First-principles data

According to r²SCAN, YRuSi (space group P-6m2) has a formation energy from the elements of -0.70 eV atom⁻¹.